First-principles data

Formula  Space group  System  Method  Remark  Thermoelectric power (TEP) at 300 K with doping of 1e+18 per cubic centimetre [uV/K]  Thermoelectric power (TEP) at 300 K with doping of 1e+19 per cubic centimetre [uV/K]  Thermoelectric power (TEP) at 300 K with doping of 1e+20 per cubic centimetre [uV/K]  Thermoelectric power (TEP) at 300 K with doping of 1e+21 per cubic centimetre [uV/K]
Ir6Sn5B2  P-62m  electrons  HSE06 with spin–orbit coupling  -  -1  -1  -2  -2
Zn2Ti3O8  C2/m  holes  HSE06 with spin–orbit coupling  -  673  475  284  129
Li2P2S6  C2/m  holes  HSE06 with spin–orbit coupling  -  559  364  194  86
AgCuIn2Te4  I-42m  holes  r2SCAN with spin–orbit coupling  The undoped crystal's own electrons and holes change the coefficient by 10 μV/K or more up to 10¹⁸ per cm³ at 300 K, up to 10¹⁹ at 600 K and up to 10²⁰ at 900 K, and the second set's often at heavier doping and lower temperature too. Those values, of which some even have their sign reversed, hang on the gap, and on giving electrons and holes the same relaxation time. r2SCAN usually makes a gap too narrow. HSE06 gives these bands a gap of 0.52 eV  200  240  95  31
CsNaS  P4/nmm  electrons  r2SCAN with spin–orbit coupling  -  -479  -284  -118  -25
Y3In3ZrSe8  R-3m  electrons  HSE06 with spin–orbit coupling  -  -511  -314  -127  -35
C2H9NO6P2  P-1  electrons  r2SCAN with spin–orbit coupling  -  -459  -265  -102  -21
ZrRhBi  F-43m  electrons  HSE06 with spin–orbit coupling  -  -665  -467  -270  -94
Nd4Cu2O7  C2/m  holes  r2SCAN with spin–orbit coupling  -  686  488  289  99
ordered ZnSn0.5Ge0.5P2  I-4  electrons  r2SCAN with spin–orbit coupling  -  -401  -219  -117  -61
KSn2(PO4)3  R-3  holes  HSE06 with spin–orbit coupling  The holes are so heavy that they may hop rather than move in bands, which the calculation assumes  779  580  382  182
OsSbSe  P21/c  electrons  HSE06 with spin–orbit coupling  -  -682  -485  -301  -149